HSE06 run on cubic lanthanum titanium trioxide, at 4 GPa finished: theoretical VBM–CBM gap = 0.00 eV [experimental value: LaTiO3 (phase not stated) at ambient pressure: band gap = 0.2 eV (Mott insulating phase, approximate)]
HSE06 run on monoclinic InGa₄As₄Sb (Cm, no. 8) finished: theoretical VBM–CBM gap = 0.75 eV